r2SCAN gives Ti in an interstitial position in 2H-AlN (charge state +2, 2 unpaired electrons) an on-site force constant of Ti (softest direction) of 21.9 eV/Å², an on-site force constant of Ti (intermediate direction) of 25.6 eV/Å² and an on-site force constant of Ti (stiffest direction) of 26.4 eV/Å².